uncovered TiN(100) compared with amorphous SiO₂ having an OH density of 4.1 nm⁻², initial uptake of RuO4 after the inhibitor ethanol (100 Pa; a full layer wherever it stays), p_precursor = 10 Pa
functional: transition-state theory on r2SCAN+rVV10 (no better than guessing on published processes)
remark: this method missed its lab check on sticking probabilities; first steps on ideal surfaces, not a film's selectivity; one patch of a glass that a learned potential made; the limits are for a further step that takes 1 s or no time; the slab has a lower form; this approach missed its lab check on selectivity; uptake on TiN(100) is rough
lower limit of log10 of the uptake rate on TiN(100) over that on SiO2 (150 °C): 11.3
lower limit of log10 of the uptake rate on TiN(100) over that on SiO2 (250 °C): 10.0
lower limit of log10 of the uptake rate on TiN(100) over that on SiO2 (350 °C): 9.1
upper limit of log10 of the uptake rate on TiN(100) over that on SiO2 (150 °C): 23.4
upper limit of log10 of the uptake rate on TiN(100) over that on SiO2 (250 °C): 22.0
upper limit of log10 of the uptake rate on TiN(100) over that on SiO2 (350 °C): 21.1